HSE06 + transition-state theory with a kT/h prefactor run on oxygen vacancy near the a-HfO2/a-In2O3 interface, 1.3 Å into the amorphous In2O3 from interface 1, total charge +2, reaction: H in the O vacancy + H on a nearby anion → the vacancy + H2 (remark: one path at one site in one model; not checked against measurements) finished: zero-point-corrected log10 of the reverse reaction rate in s⁻¹ at 125 °C = 10.6, zero-point-corrected log10 of the reverse reaction rate in s⁻¹ at 400 °C = 11.8